1. tetragonal ZrO2, interstitial aluminum (Al_i): r2SCAN r_min(Al–O), charge state q = +3 1.85 Å, r_min(Al–O), charge state q = +2 1.83 Å, r_min(Al–O), charge state q = +1 1.80 Å
2. CH3CH2C adsorbed on Al-terminated RuAl(100): rev-vdW-DF2 Bader charge on the adsorbate (net) -1.74 e, adsorbate-induced work function change, one adsorbate per 1.07 nm² 0.16 eV, wavenumber of the stiffest harmonic adsorbate mode 3007 1/cm
3. Ir(111), with a quarter layer of O in fcc hollows (2×2), N atom (in H4NSi3; bonded to 3 Si, and to Ir of the surface) of reacted trisilylamine (split into H4NSi3 (on Ir and O) and 5 × H (on Ir)), coverage 0.98 per nm²: r2SCAN ΔSCF on r2SCAN+rVV10 geometries (remark: its lab check passed, but had no case like this; other products may be lower) binding energy E_b of the nitrogen 1s level with respect to the Fermi energy after calibration to one experimental line 397.36 eV
4. cubic HfN (space group Fm-3m), random substitution of nitrogen by chlorine, 2.9 per 100 lattice sites, or 6% of the N sites, atoms at rest, averaged over directions: r2SCAN + Kubo-Greenwood on PBEsol geometries (remark: not checked against measurements) residual resistivity ρ_0 16.6 uOhm cm, residual electrical resistivity normalized by defect concentration 5.8 μΩ cm per % of sites
5. vacancy-containing HfO2, antipolar o-phase (Pbca), 1.56% of O lattice sites unoccupied without compensation, clamped to the polar phase's (111) plane at 0% biaxial strain, in its own lowest orientation, Hf32O63 cell: HSE06 on r2SCAN+rVV10 geometries (remark: not checked against measurements) calculated band gap (counting any defect levels) 2.8 eV
6. F-terminated wurtzite ZnO(10-10) with 11.9 F/nm², reaction Zn* + 2 F* + TMEDA(g) → Zn vacancy + ZnF2(TMEDA)(g) (TMEDA = tetramethylethylenediamine) at a top Zn atom (originally bonded to 4 F and 1 O), 1.34 nm² cell: r2SCAN+rVV10 (remark: not checked against measurements; the surface is metastable, as it has a lower form) overall reaction energy, normalized per atom removed 0.82 eV
7. amorphous Ga-Zn mixed oxide with a molar Ga-to-Zn ratio of 1:5, Ga atom (bonded to 4 O; to 5 O without the defect; 2.37 Å from the defect) at an O vacancy holding one H (charge +1; as H on metal; the missing O was bonded to 1 Ga and 3 Zn; nearest metals Zn at 1.5 Å, Zn at 2.1 Å, Zn at 2.1 Å, Ga at 2.4 Å and Zn at 3.4 Å): r2SCAN (remark: not checked against measurements; a learned potential made the glass; without the cell's charged background, about 0.2 eV higher per unit of positive charge; with the core hole its sign may differ) Ga 1s binding energy shift without final-state effects, relative to the Ga average in the defect-free film 0.09 eV, ΔE_B(Ga 1s, initial state) with respect to the same site in the defect-free cell 0.21 eV
8. gas-phase ion-pair formation e⁻ + AuMe(CO) → AuMe⁻ + CO⁺ + e⁻: r2SCAN-D4//ωB97X-D3(BJ) (remark: not checked against measurements) thermodynamic threshold energy at 0 K 14.86 eV
9. gaseous ZnHPh, name: hydrido(phenyl)zinc: PBE0-D3(BJ)//ωB97X-D3(BJ) (remark: not checked against measurements; the ion is at best metastable) AEA -0.14 eV, vertical detachment energy of the anion 0.63 eV
10. brookite-type TiO2 with 2 Gd on the Ti sublattice and 1 vacancy on the O sublattice per 16 formula units, lowest arrangement found, stress-free: r2SCAN+rVV10 (remark: this method missed its lab check; the rutile cell is partly reconstructed; the rutile cell can't hold a distortion that may lower it; the brookite cell is partly reconstructed; these methods wrongly put other TiO2 phases below rutile; the brookite cell's phonons weren't tested) ΔE_tot w.r.t. the rutile-type phase -29.6 meV per formula unit
11. the aqueous conversion of [Bi(C6H5O7)(H2O)4] (capped trigonal prismatic, singlet, ligand bound by 1 alcohol O and 2 carboxyl O, protonated at carboxyl O) to [Bi(C6H5O7)(H2O)2] (square pyramidal, singlet, ligand bound by 1 alcohol O and 2 carboxyl O, protonated at carboxyl O), balanced by liquid water; ligand, in any protonation state: citrate: ωB97M-V/SMD//B3LYP-D4 with 12 explicit outer waters and a learned potential's vibrations (remark: not checked against measurements; unsure by about 10 kJ/mol) ΔG° at 25 °C 6.0 kJ/mol
12. (101) surface of α-cristobalite SiO2 with a single-silanol density of 4.9 nm⁻², Al atom (bonded to F and 2 C, and to O of the surface) of intact adsorbed AlMe2F, coverage 0.61 per nm²: r2SCAN+rVV10 bonded Al–F distance 1.74 Å, shortest Al–C bond 1.94 Å, d_max(Al–C) 1.95 Å, r(Al_ads–O_surf) 1.95 Å, height relative to the topmost heavy atom of the surface before adsorption 1.6 Å
13. anatase TiO2 with 4 Al for Ti and 2 O vacancies in 16 formula units, lowest arrangement found, stress-free, space group P-1, the ideal anatase cell's axes a ≤ b: PBEsol (remark: the same calculation in r2SCAN+rVV10 missed its lab check; a lower form of the anatase cell exists) soft-mode frequency ω_s in the a direction 306 1/cm, soft TO mode frequency for E ∥ b 313 1/cm, soft phonon frequency for polarization along c 313 1/cm, relative contribution of the soft mode to the lattice dielectric constant along a 0.16, soft-mode dielectric strength normalised to the sum over all polar phonons (E ∥ b) 0.28, ratio of the soft-mode dielectric strength to the ionic permittivity along c 0.13
14. a-In–Ga–Zn–O with cation ratio In:Ga:Zn = 3:1:2, O atom (bonded to 2 In and 1 Zn at 1.94 to 2.13 Å), defect-free, quenched sample 7: HSE06 on r2SCAN geometries (remark: such values missed their lab check; a learned potential made the glass) ¹⁷O quadrupolar coupling constant C_Q -2.34 MHz
15. a bilayer of MoSSe (Se-Mo-S from the bottom) on MoSSe (S-Mo-Se from the bottom) sliding from AbA BcB to AbA CaC stacking, sites lettered from the bottom, anions in capitals: r2SCAN+rVV10 (remark: this method missed its lab check) Frenkel–Kontorova width of a shear-type domain wall 4.34 nm
16. the reaction AlH(CH3)2Cl* → Al(CH3)2Cl* + H* on Al/Rh-terminated RhAl(110): rev-vdW-DF2 (remark: this method puts whole depositions too far uphill; a bond is so stretched that an adsorbate may be little more than its pieces) ΔE_r (each adsorbed species calculated separately) -0.01 eV
17. In substituting for one Mo atom at a depth of 1.5 Å in Si-terminated Mo3Si(110), In relaxes off the site: rev-vdW-DF2 height of the indium atom over the uppermost atoms of the pristine surface 0.20 Å, off-site displacement of In 1.73 Å, In–Si nearest-neighbour distance 2.47 Å, In–Mo nearest-neighbour distance 2.90 Å, partial charge on In from Bader analysis 0.02 e, maximum host-atom displacement Δr_max 0.31 Å
18. a-In–Ga–Zn–O with cation ratio In:Ga:Zn = 2:2:1, O atom (of a hydroxyl; neighbours Ga at 1.91 Å (which has 5 O), Zn at 2.08 Å (5 O); H at 0.971 Å; 0.97 Å from the defect) at interstitial H (charge +1; as a hydroxyl; nearest metals Ga at 2.4 Å, Zn at 2.5 Å, Ga at 2.5 Å, Ga at 2.8 Å and In at 2.9 Å), 1 eV broadening, energy scale calibrated to ZnO's measured peak: r2SCAN with a full core hole (remark: not checked against measurements; a learned potential made the glass; includes a lasting rearrangement of the glass) absolute height of the 1st of 5 peaks in the oxygen K-edge absorption spectrum 1.58 Mb, O K-edge XANES peak height (absolute cross section, 2nd of 5 peaks) 0.70 Mb, O K-edge NEXAFS cross section at the 3rd of 5 maxima 0.63 Mb, O K-edge XAS peak cross-section (peak 4 of 5) 0.71 Mb, O K-edge XAS peak cross-section (peak 5 of 5) 0.50 Mb
19. elementary step SiClCH3* → CH3* + SiCl* over the Si termination of hexagonal MoSi2(10-11): r2SCAN+rVV10//rev-vdW-DF2 (remark: the same calculation in rev-vdW-DF2 missed its lab check) reaction barrier measured from the adsorbed reactant 1.16 eV
20. a-In–Ga–Zn–O with cation ratio In:Ga:Zn = 1:1:2, O atom (bonded to 1 Ga and 2 Zn; 3.45 Å from the defect) at interstitial H (charge -1; as a hydroxyl; nearest metals Zn at 2.4 Å, Ga at 2.6 Å, Ga at 2.7 Å, Zn at 3.0 Å and Ga at 3.0 Å): r2SCAN (remark: not checked against measurements; a learned potential made the glass; metals trap two of the electrons, and in HSE06 such forms are almost never as stable as charge +1; without the cell's charged background, about 0.2 eV higher per unit of positive charge; with the core hole its sign may differ) O 1s binding energy shift without final-state effects, relative to the O average in the defect-free film -0.13 eV, ΔE_B(O 1s, initial state) with respect to the same site in the defect-free cell -0.05 eV
21. beta-Si3N4, hydrogen–oxygen defect pair (H_i–O_i), net spin 1 μB at charge -2 and 0 μB at charge -3, in a metastable form at charge -3: r2SCAN (remark: one charge is never the lowest (negative U); the pair isn't bound at some charges; one charge would lose its carrier to a band; from an extrapolated curve; such barriers missed their lab check, and real ones can be far lower) Marcus barrier height for electron trapping at the defect with charge -2 0.48 eV, classical h⁺ capture barrier (CCD curve crossing, q_initial = -3) 2.02 eV, Marcus activation energy for hole capture by the defect in charge state -3 1.64 eV
22. amorphous In-Ga-Zn oxide (In:Ga:Zn = 1:3:2), O atom (bonded to 1 In, 2 Ga and 1 Zn; to 2 In and 1 Ga without the defect; 2.12 Å from the defect) at an O vacancy holding one H (charge -1; as H on metal; the missing O was bonded to 2 Ga and 1 Zn; nearest metals Zn at 1.9 Å, Ga at 2.0 Å, Ga at 2.7 Å, Ga at 3.2 Å and In at 3.4 Å): r2SCAN (remark: such values missed their lab check; a learned potential made the glass; metals trap two of the electrons, and in HSE06 such forms are almost never as stable as charge +1; the sign means little, as η is near 1) ¹⁷O quadrupolar coupling constant C_Q -2.72 MHz, EFG asymmetry parameter η 0.99
23. gas-phase reaction Ti(NCO)(NMe2)3 → Ti(NMe2)3 + NCO: ωB97M-V//PBE0-D3(BJ) (remark: not checked against measurements; unsure, as CCSD(T) disagrees) DH_298 (bond dissociation enthalpy) 466.1 kJ/mol, free energy change ΔG for the reaction at 298 K, 1 bar 416 kJ/mol, free energy change ΔG for the reaction at 500 K, 1 bar 380 kJ/mol, free energy change ΔG for the reaction at 700 K, 1 bar 344 kJ/mol
24. the reaction BN* → B* + N* on Si-terminated CoSi2(111): harmonic transition-state theory on RPBE//rev-vdW-DF2 (remark: the saddle has no imaginary mode on a rigid slab) log10(k_f/s⁻¹) at 200 °C -5.4, log10(k_f/s⁻¹) at 300 °C -2.3, log10(k_f/s⁻¹) at 400 °C 0.0
25. the gas-phase dissociative ionization e⁻ + CoBr3 → CoBr2⁺ + Br + 2 e⁻: PBE0-D3(BJ)//ωB97X-D3(BJ) (remark: not checked against measurements; a ground state's spin is unsure) thermodynamic threshold energy at 0 K 11.44 eV
26. the gas-phase dissociation W(O)H⁻ → WO⁻ + H: ωB97M-V//ωB97X-D3(BJ) (remark: not checked against measurements) energy change on dissociation at 0 K 3.16 eV
27. amorphous form of InGaZnO4, O atom (bonded to 1 In, 1 Ga and 1 Zn at 1.84 to 2.19 Å), defect-free, quenched sample 2: r2SCAN with semicore states (remark: such values missed their lab check; a learned potential made the glass) ¹⁷O quadrupolar coupling constant C_Q 4.76 MHz
28. Σ7 (0001) twist grain boundary in hcp Zr: PBEsol (remark: not checked against measurements) work of separation 3.23 J m⁻²
29. gas-phase dissociation GeMe2(SiH3)⁻ → GeMe(SiH3)⁻ + CH3: ωB97M-V//ωB97X-D3(BJ) (remark: not checked against measurements) energy change on dissociation at 0 K 2.59 eV
30. Ca-doped monoclinic Hf0.5Zr0.5O2 (P21/c) with Ca on 9.38% of cation sites and charge-compensating vacancies on 4.69% of O sites, stress-free, one quasi-random Zr15Hf14Ca3O61 cell: r2SCAN (remark: not checked against measurements) ε_∞ (mean) 4.50
31. a-In–Ga–Zn–O with cation ratio In:Ga:Zn = 1:4:1, O atom (bonded to 2 In and 1 Ga; 2.80 Å from the defect) at an O vacancy holding one H (charge -1; as H on metal; the missing O was bonded to 1 In and 2 Ga; nearest metals Ga at 1.4 Å, In at 1.9 Å, Ga at 2.1 Å, In at 3.4 Å and Ga at 3.5 Å): HSE06 on r2SCAN geometries (remark: such values missed their lab check; a learned potential made the glass; metals trap two of the electrons, and in HSE06 such forms are almost never as stable as charge +1) ¹⁷O quadrupolar coupling constant C_Q 4.73 MHz
32. tetragonal AlIr5Mg2B2 (space group P4/mbm), r2SCAN structure: HSE06 + Boltzmann transport with a constant mean free path (remark: not checked against measurements) [ρ(B) − ρ(0)]/ρ(0) (orbital, B ⊥ J, mean of three axes, Bλ = 100 T nm) 4.3 %, [ρ(B) − ρ(0)]/ρ(0) (orbital, B ⊥ J, mean of three axes, Bλ = 1000 T nm) 86 %, orbital contribution to the longitudinal magnetoresistance at Bλ = 100 T nm, averaged over x, y and z 2.4 %, orbital contribution to the longitudinal magnetoresistance at Bλ = 1000 T nm, averaged over x, y and z 42 %